At the rev-vdW-DF2 level, rutile IrO2 shows a mean density of states in a window of roughly ±0.2 eV centred on EF of 0.484 states/eV per atom, a VRH shear modulus G of 105.7 GPa, a Young's modulus (Voigt–Reuss–Hill average) of 282.0 GPa, a C11 of 323.0 GPa, a C12 of 265.9 GPa and a C13 of 198.0 GPa.
At the PBEsol level, ZrTa2Nb2N5 (space group I4/mmm) (remark: doubtful) shows a mean density of states in a window of roughly ±0.2 eV centred on EF of 0.409 states/eV per atom.
According to PBEsol, AuRuGe2 (space group Pmn21, no. 31) has a mean density of states in a window of roughly ±0.2 eV centred on EF of 0.328 states/eV per atom.
According to PBEsol, rutile-type CrO2 (-2.4% biaxial strain in the (110) plane, other dimensions held) has a mean density of states in a window of roughly ±0.2 eV centred on EF of 0.275 states/eV per atom, a spin polarization near EF of 99.77 %, a highest spin moment of any atom of 1.975 Bohr magnetons and an average of the two in-plane principal stresses (tension taken as positive) of -19.01 GPa.
According to PBEsol, V2Ti3CN4 (space group R-3m, no. 166) (-2.4% uniaxial strain along [11-20]) has a mean density of states in a window of roughly ±0.2 eV centred on EF of 0.467 states/eV per atom.
According to PBE, WBaSb2 (space group I4/mmm, no. 139) (remark: doubtful) has a mean density of states in a window of roughly ±0.2 eV centred on EF of 0.429 states/eV per atom.
At the LDA level, FeSi (space group P63/mmc, no. 194) (started as NiAs type) shows a mean density of states in a window of roughly ±0.2 eV centred on EF of 0.890 states/eV per atom, an average vF of 3.326 10⁵ m/s, a spin polarization near EF of 3.70 % and an energy relative to the P213 phase of 182.2 meV/atom.
At the WC level, SnNiCu2 (space group Amm2, no. 38) (+2% biaxial strain in the (001) plane, other dimensions held) shows a mean density of states in a window of roughly ±0.2 eV centred on EF of 0.454 states/eV per atom.
At the LAK level, AlNiAg2 (space group P3m1, no. 156) (at 2.5 GPa) shows a mean density of states in a window of roughly ±0.2 eV centred on EF of 0.470 states/eV per atom.
At the PBE level, orthorhombic PtSi (space group Pnma, no. 62) (+1% uniaxial strain along [100]) shows a mean density of states in a window of roughly ±0.2 eV centred on EF of 0.245 states/eV per atom, an E_strained − E_unstrained of 0.811 meV/atom and a uniaxial stress (tension positive) of 1.726 GPa.
At the r2SCAN level, Co4NaKSe4 (space group C2/m, no. 12) (+1.5% biaxial strain in the (001) plane) shows a mean density of states in a window of roughly ±0.2 eV centred on EF of 0.446 states/eV per atom, a spin polarization near EF of 1.58 % and a highest spin moment of any atom of 1.974 Bohr magnetons.
At the PBEsol level, delta-Ni3Ta (-3.6% uniaxial strain along [001]) shows a mean density of states in a window of roughly ±0.2 eV centred on EF of 0.618 states/eV per atom, an E_strained − E_unstrained of 14.74 meV/atom and a uniaxial stress (tension positive) of -11.07 GPa.
At the vdW-DF-C09 level, VMoC (space group P3m1, no. 156) shows a mean density of states in a window of roughly ±0.2 eV centred on EF of 0.483 states/eV per atom and an average vF of 4.692 10⁵ m/s.
At the optB88-vdW level, Ni6GaSi (space group P4/mmm) shows a mean density of states in a window of roughly ±0.2 eV centred on EF of 0.920 states/eV per atom.
At the LAK level, CoAl (space group P63/mmc) shows a mean density of states in a window of roughly ±0.2 eV centred on EF of 0.566 states/eV per atom, an average vF of 4.288 10⁵ m/s, a spin polarization near EF of -54.83 % and a highest spin moment of any atom of 1.146 Bohr magnetons.
At the PBEsol+D3(BJ) level, CuSrSb (space group P63/mmc, no. 194) shows a mean density of states in a window of roughly ±0.2 eV centred on EF of 0.082 states/eV per atom.
At the r2SCAN level, TiNb2TaC4 (space group P2/m) (+1.6% biaxial strain in the (010) plane) shows a mean density of states in a window of roughly ±0.2 eV centred on EF of 0.331 states/eV per atom, an E_strained − E_unstrained of 10.99 meV/atom and an average of the two in-plane principal stresses (tension taken as positive) of 9.899 GPa.
At the LDA level, CoIr (space group P63/mmc, no. 194) (+3.6% biaxial strain in the (0001) plane, other dimensions held) (remark: not the ground state) shows a mean density of states in a window of roughly ±0.2 eV centred on EF of 1.571 states/eV per atom, an average vF of 2.880 10⁵ m/s, a spin polarization near EF of -14.18 % and a highest spin moment of any atom of 1.533 Bohr magnetons.
According to WC, NiGe (space group Pm-3m) has a mean density of states in a window of roughly ±0.2 eV centred on EF of 0.504 states/eV per atom and an average vF of 6.515 10⁵ m/s.
At the PBE level, TaZrN2 (space group P-6m2, no. 187) shows a mean density of states in a window of roughly ±0.2 eV centred on EF of 0.375 states/eV per atom, an average vF of 4.410 10⁵ m/s, a VRH shear modulus G of 163.6 GPa, a Young's modulus (Voigt–Reuss–Hill average) of 412.4 GPa, a C11 of 536.9 GPa and a C12 of 173.6 GPa.
At the PBEsol level, Bi4GaIn3 (space group Pmm2, no. 25) (+1.2% biaxial strain in the (100) plane) shows a mean density of states in a window of roughly ±0.2 eV centred on EF of 0.276 states/eV per atom, an E_strained − E_unstrained of 0.685 meV/atom and an average of the two in-plane principal stresses (tension taken as positive) of 0.405 GPa.
At the LDA level, SnMnN2 (space group P3m1, no. 156) (+0.75% biaxial strain in the (0001) plane) shows a mean density of states in a window of roughly ±0.2 eV centred on EF of 0.491 states/eV per atom, a spin polarization near EF of -22.92 % and a highest spin moment of any atom of 2.192 Bohr magnetons.
According to r2SCAN, CuO (space group P63mc) has a mean density of states in a window of roughly ±0.2 eV centred on EF of 1.087 states/eV per atom and an average vF of 2.367 10⁵ m/s.
At the SCAN level, SnZnTa2 (space group Pmmm, no. 47) (+1.6% biaxial strain in the (001) plane) shows a mean density of states in a window of roughly ±0.2 eV centred on EF of 0.511 states/eV per atom.